Calculated properties

Formula & Space group & System & Theory & Remark & DOS within ~0.2 eV of E$_F$ [states/eV per atom] & Spin polarisation near the Fermi level [%] \\
\hline
(100) UNCl surface & P4/nmm, No. 129 & 15.3 Å thick film & DFT (r2SCAN) & doubtful & 0.446 & 100 \\